First-principles data

PBEsol ΔSCF on r²SCAN+rVV10 geometries gives a surface N atom (bonded to 3 Al, and to Si of the adsorbate; 0.1 Å above the adsorbate-free surface's top heavy atom) beside reacted SiH3(NiPr2) (split into C6H16NSi (on Al and N) and H (on Al)) on bare AlN(10-10) (coverage 1.08 per nm²) (remark: its lab check passed, but had no case like this; other products may be lower) a BE(N 1s) relative to E_vac of the surface prior to adsorption (single-line experimental calibration) of 402.34 eV and a N 1s binding energy shift relative to the substrate peak of 0.99 eV.

PBEsol ΔSCF on r²SCAN+rVV10 geometries predicts that an N atom (in a molecule with no bond to the surface; bonded to 2 H and C; accepting an H bond from O) of intact adsorbed BuNH2 on (101) surface of α-cristobalite SiO₂ bearing 2.4 trimethylsiloxy and 2.4 OH groups per square nanometer (areal coverage of 0.61 per square nanometer) (remark: its lab check passed, but had no case like this; one of several forms of this termination) has a BE(N 1s) relative to E_vac of the surface prior to adsorption (single-line experimental calibration) of 404.12 eV.

r²SCAN ΔSCF on r²SCAN+rVV10 geometries predicts that an N atom (in C9H17N2Zr; bonded to 2 C and Zr, and to Hf of the surface) of the adsorbed product of the step O-H* + ZrCp(NMe2)3 → O-Zr(C5H5)(NMe2)2* + HNMe2 on OH-terminated amorphous HfO₂ (6.7 OH nm⁻²) (areal coverage of 0.84 per square nanometer) (remark: its lab check passed, but had no case like this; one small patch, and a learned potential made the glass; the product may have lower forms) has a BE(N 1s) relative to E_vac of the surface prior to adsorption (single-line experimental calibration) of 402.29 eV.

r²SCAN ΔSCF on r²SCAN+rVV10 geometries predicts that an N atom (in C6H6N; bonded to H and C, and to Si of the surface) of reacted aniline (split into C6H6N (on Si) and H (on N)) on bare (101̄0)-oriented β-Si₃N₄ surface (areal coverage of 0.76 per square nanometer) (remark: its lab check passed, but had no case like this; other products may be lower) has a BE(N 1s) relative to E_vac of the surface prior to adsorption (single-line experimental calibration) of 405.06 eV, a N 1s binding energy shift relative to the substrate peak of 1.55 eV, a N 1s XPS shift due to initial-state effects, measured from the substrate's own peak of 0.97 eV and a N 1s core-level shift from the substrate line (final-state part only) of 0.58 eV.

r²SCAN ΔSCF on r²SCAN+rVV10 geometries predicts that an N atom (bonded to 2 C and Zr; one of 3 alike) of intact adsorbed Zr(NMe2)4 on OH-terminated amorphous Al₂O₃ (7.2 OH nm⁻²) (areal coverage of 0.45 per square nanometer) (remark: its lab check passed, but had no case like this; one small patch, and a learned potential made the glass; the surface is metastable, as it has a lower form; at best metastable, as a reacted form is lower) has a BE(N 1s) relative to E_vac of the surface prior to adsorption (single-line experimental calibration) of 402.90 eV.